- baddeleyite (ZrO2), zirconium-site yttrium complexed with a hydrogen interstitial defect, net charge 0 e: DFT (r2SCAN) (remark: such values missed their lab check) initial-state chemical shift of the oxygen 1s binding energy, referenced to the perfect lattice, for the atom with the higher value of 2 distinct kinds lying 3.1 Å from the centre of the defect 0.05 eV, O 1s XPS binding energy shift from the pristine host (initial-state approximation, one atom 3.2 Å away from the defect center) 0.11 eV, O 1s XPS binding energy shift from the pristine host (initial-state approximation, one atom 3.3 Å away from the defect center) -0.20 eV, O 1s XPS binding energy shift from the pristine host (initial-state approximation, one atom 3.5 Å away from the defect center) -0.09 eV, O 1s XPS binding energy shift from the pristine host (initial-state approximation, one atom 3.6 Å away from the defect center) -0.02 eV, O 1s XPS binding energy shift from the pristine host (initial-state approximation, one atom 4.7 Å away from the defect center) 0.15 eV
- monoclinic HfO2 (P21/c), Te on O's site, charge +2, on the O site with 3 Hf at 2.04 to 2.14 Å: DFT (r2SCAN) (remark: such values missed their lab check) initial-state O 1s ΔBE referenced to the defect-free host (1 atom, distance to defect center 4.3 Å, algebraic minimum over 2 nonequivalent sites at that distance) 0.68 eV, initial-state chemical shift of the oxygen 1s binding energy, referenced to the perfect lattice, for the atom with the higher value of 2 distinct kinds lying 4.3 Å from the centre of the defect 0.75 eV